formula & space group & case & theory & cell volume per atom [A^3/atom] \\
\hline
ZrTiN2 & P-6m2 & +0.75% biaxial strain in the (0001) plane & SCAN & 10.9 \\
rhombohedral In$_{3}$AlO$_{6}$ & R3 & - & DFT-PBE & 12.0 \\
Mg2CuZnO4 & P4mm & - & MACE-MPA-0 (machine-learned potential) & 9.8 \\
monoclinic In$_{2}$YAlN$_{4}$ & Cm & - & PET-OMat-S (machine-learned potential) & 15.1 \\